{"compound": "Ru2CuAl", "space_group": "No. 225", "method": "PBEsol", "density of states within about 0.2 eV of the Fermi level [states/eV per atom]": 1.179, "mean Fermi velocity [10⁵ m/s]": 3.630, "shear modulus (Hill average) [GPa]": 101.9, "Young's modulus (Hill average) [GPa]": 266.4, "Drude plasma energy (mean over directions) [eV]": 6.650, "resistivity times mean free path, ρλ (mean over directions) [10⁻¹⁶ Ω m²]": 5.285}